{"compound": "RbGeVCl6", "space_group": "P312", "system": "(11-20) surface, 6.5 Å film", "method": "DFT (r2SCAN)", "E_vac − E_CBM [eV]": 4.65}
{"compound": "Y2Pt3AuAl4", "space_group": "P-4m2", "system": "neutral Al vacancy (site 1 of 3), 30-atom cell", "method": "DFT (r2SCAN)", "avg. 1NN radial relaxation around the defect (+ outward, − inward) [Å]": -0.122, "maximum atomic displacement in the host lattice [Å]": 0.124}